1. chalcopyrite ZnSiAs$_{2}$, -2.4% biaxial strain in the (110) plane: DFT (PBEsol) E$_{strained}$ − E$_{unstrained}$ 12.72 meV/atom, mean biaxial stress (tension positive) -3.934 GPa